DFT results

1. [MoO(C5H7O2)(OH)2(H2O)](aq), octahedral, doublet, ligand bound by 2 carbonyl O; ligand, in any protonation state: acetylacetonate: B3LYP-D4/C-PCM with 12 explicit outer waters mean bond length from Mo to the ligand's carbonyl O 2.066 Å, mean bond length from Mo to oxo 1.697 Å, mean bond length from Mo to hydroxide 1.954 Å, mean bond length from Mo to water 2.345 Å, number of hydrogen bonds donated to the outer waters 2, number of hydrogen bonds accepted from the outer waters 4